Simulation summary

DFT-r2SCAN gives InY₂LaC (space group P4/mmm) a real permittivity ε′ at 633 nm of 5.4 and a dielectric loss factor ε″ at 633 nm wavelength of 18. DFT-r2SCAN gives Ru₃Mn₈Mo (space group P3m1) a volume dependence of the magnetic moment, ∂ln m/∂ln V of 1.96 and a bulk modulus −V(∂P/∂V) of 135 GPa. DFT-r2SCAN gives ScHf2Cu4Si4 (space group Immm) a number of electrons in occupied 3d states per Sc atom of 2.0, a scandium 3d band centre (filled states only, Fermi level at zero) of -2.36 eV, a number of electrons in occupied 5d states per Hf atom of 3.3, a hafnium 5d band centre (filled states only, Fermi level at zero) of -3.35 eV, a number of electrons in occupied 3d states per Cu atom of 9.7 and a copper 3d band centre (filled states only, Fermi level at zero) of -4.36 eV. DFT-r2SCAN gives Os₂Rb₃CsO₈ (space group P3̄m1) a shortest Os–O bond length of 1.77 Å, a shortest Rb–O bond length of 2.63 Å and a shortest Cs–O bond length of 2.90 Å. DFT-r2SCAN predicts that In₂Ag₁₀Ca (space group Fmmm) has a size of the In NMR quadrupolar coupling C_Q of 90.9 MHz and a highest-frequency In NQR line of 15.0 MHz. DFT-r2SCAN predicts that Al₅Zn₁₂Ca₂ (space group R3̄m) has a mean atomic volume of 16 A^3/atom. r2SCAN+U gives Cu2Pt3O8 (space group C2/m) an avg. Bader vol. (Cu) of 10.4 Å^3, an avg. Bader vol. (Pt) of 12.5 Å^3 and an avg. Bader vol. (O) of 11.2 Å^3. DFT-r2SCAN gives InSO₅H (space group C2/c) a mean atomic volume of 12 A^3/atom. r2SCAN shifted to the HSE06 gap predicts that ordered Mg₂Sn₀.₅Ge₀.₅ (space group P4/mmm) has a computed absorption onset relative to the band gap of 1.30 eV, a lowest photon energy with direct absorption coefficient α_dir ≥ 10 μm⁻¹ of 2.14 eV, an α at 589 nm (direct transitions only) of 9.7 per μm and an ideal solar cell efficiency for a 0.5 μm thick absorber with direct absorption only of 2.6 %. r2SCAN+rVV10 gives Ag₂BaSiSe₂S₂ (space group C2) a mean energy of the filled selenium 4p states measured from the valence band edge of -3.50 eV, a number of electrons in occupied 3p states per S atom of 4.9 and a mean energy of the filled sulfur 3p states measured from the valence band edge of -3.95 eV. DFT-r2SCAN predicts that In₃VHf₄ (space group P4/mmm) has a V_zz(V) of 4.01 ×10²¹ V/m², an asymmetry parameter η of the V EFG tensor of 0.00, a size of the V NMR quadrupolar coupling C_Q of 5.04 MHz and a highest-frequency V NQR line of 1.08 MHz. DFT-r2SCAN predicts that Ga₂Ti₆N (space group P4/mmm) has a DOS at E_F of 0.80 per eV per atom.